DFT results

crystal	symmetry	method	result
Dy2Mn12P7	P-6	r2SCAN+rVV10	volume 13.9 Å³ per atom
Na2Pb3S4	C2/m	HSE06+D3	calculated least direct gap 1.97 eV; density 5.82 g/cm³; energy above competing phases 54 meV/atom